Computed values

Q: What does r2SCAN give for CdBa₂C₃N₆ (#12) (remark: doubtful: the cell and its end members may not have kept one structure)?
A: The mixing energy relative to CdCN₂ and BaCN₂ in the R3̄m structure is 22.01 meV/atom.